Calculated properties

r²SCAN gives orthorhombic Ag2Cl4KNa (Pmmm) a net magnetization of 0.00 μ_B/atom.
Experiment gives Cd3Ge3O12Sc2 (Ia-3d) a refractive index of 1.974 (at 589 nm). r2SCAN, of the electrons alone, at long wavelengths gives cubic Cd3Ge3O12Sc2 (Ia-3d) a refraction index of 1.994 and a birefringence of 0.000.
r²SCAN predicts that rhombohedral RuSc2Tc3 (R-3m) has an average volume per atom of 16.6 Å³/atom.
r2SCAN+rVV10 gives K2ZnBr4 (P21) a static dielectric constant of 6.1.
r²SCAN predicts that PbThSe (I4/mmm) has an average volume per atom of 27.6 Å³/atom.
r2SCAN+rVV10 gives monoclinic BaI4Sn (P2/c) an average volume per atom of 43.7 Å³/atom.
r²SCAN predicts that orthorhombic CsH4O5Ta (Imm2) has a formation energy per atom of -1.88 eV/atom.
r²SCAN gives hexagonal Li3Se (P63/m) a formation energy per atom of -0.97 eV/atom.
r²SCAN predicts that hexagonal B4ScTh (P6/mmm) has a lowest principal value of ρe-ph at 300 K from the r2SCAN functional of 13.24 micro-ohm cm, a ρ_max/ρ_min over crystal directions in r2SCAN of 1.23, a ρph(77 K) from Ziman's formula with r2SCAN of 1.09 micro-ohm cm, a r2SCAN phonon-limited TCR at 300 K of 0.49 % per K, a Drude relaxation time at 300 K (r2SCAN) of 20.6 fs and a r2SCAN plasma frequency of 4.10 eV.
HSE gives Sc2Zr4O2Se9 (C2/m) a computed minimum vertical gap between the valence and conduction bands of 1.40 eV.
r2SCAN+rVV10 predicts that rhombohedral BaCaTe2 (R-3m) has a density of 4.82 g/cm³, an energy above the lowest-energy combination of other phases of 25 meV/atom and a cohesive energy per atom of 4.36 eV/atom.
phonons alone in PBEsol, at 300 K gives ScVC2 (P-6m2) an electronic mean free path ℓ at T = 300 K of 9.5 nm.